compound & space group & functional & remark & min. optical phonon freq. at Γ (imag. as negative) [1/cm] \\
\hline
In$_{5}$N$_{2}$P$_{2}$Sb & I-4m2 & PET-OMAD-S (machine-learned potential) & - & 35.54 \\
NbVC & Pnma & SevenNet-l3i5 (machine-learned potential) & - & 69.20 \\
Pt-Ag compound PtAg$_{3}$ & I4/mmm & MACE-MPA-0 (machine-learned potential) & - & 98.42 \\
Ag-Al compound Ag$_{7}$Al$_{3}$ & P-1 & EAM (force field) & - & 56.22 \\
Ti-Ir compound Ti$_{4}$Ir$_{3}$ & P6$_{3}$/m & DFT-PBEsol & - & 100.5 \\
yttrium cobalt germanide YCo$_{2}$Ge$_{2}$ & P4/nmm & DFT-PBEsol & - & 84.27 \\
Ce-Hg compound CeHg$_{3}$ & P6$_{3}$/mmc & MACE-MPA-0 (machine-learned potential) & - & 16.75 \\
Fe-Co-Ni compound Fe$_{3}$Co$_{2}$Ni & P3m1 & MEAM (force field) & not the ground state & 61.31 \\
Ti-Pd-Cu compound TiPd$_{5}$Cu$_{2}$ & I4/mmm & PET-MAD-S 1.6 (machine-learned potential) & - & 100.9 \\
Pb3SSe2 & C2/c & DFT-PBEsol & - & 34.92 \\
Co-Pt-Cu-Al compound Co$_{2}$Pt$_{4}$CuAl & Cm & PET-OMat-S (machine-learned potential) & - & 48.57 \\
strontium arsenide Sr$_{3}$As$_{2}$ & Immm & PET-OMAD-S (machine-learned potential) & - & 69.63 \\
ordered NaBr$_{0.2}$I$_{0.8}$ & I4/mmm & PET-MAD-S 1.6 (machine-learned potential) & - & 30.39 \\
Y-Hf-Rh compound Y$_{4}$HfRh$_{5}$ & P4/mmm & MACE-MPA-0 (machine-learned potential) & - & 37.02 \\
Ti-V-Ga compound Ti$_{4}$VGa$_{5}$ & P4/mmm & SevenNet-0 (machine-learned potential) & - & 52.00 \\
scandium molybdenum oxide Sc$_{2}$MoO$_{6}$ & P4$_{2}$/mnm & MACE-MPA-0 (machine-learned potential) & - & 73.42 \\
Co-Pt-Cu compound Co$_{2}$Pt$_{3}$Cu & P4/mmm & SevenNet-l3i5 (machine-learned potential) & - & 61.52 \\
Co-Al compound CoAl$_{3}$ & P4$_{2}$/mnm & EAM (force field) & - & 118.2 \\
Ag-Zn compound Ag$_{4}$Zn$_{5}$ & I4/mmm & DFT-PBEsol & - & 81.20 \\
Ru-Pt-Ni compound RuPtNi$_{2}$ & I-4m2 & MACE-MPA-0 (machine-learned potential) & - & 150.4 \\
Mn-Fe-Co-Ni compound MnFeCoNi & P3m1 & DFT-r2SCAN & doubtful & -98.53 \\
ordered MgZr$_{0.5}$Ti$_{0.5}$ & P4mm & DFT-PBEsol & - & 119.9 \\
niobium molybdenum silicide Nb$_{2}$Mo$_{3}$Si$_{10}$ & Fmmm & DFT-PBEsol & - & 111.5 \\
lanthanum platinum silicide La$_{3}$Pt$_{2}$Si$_{4}$ & C2/m & PET-OMat-S (machine-learned potential) & - & 64.15 \\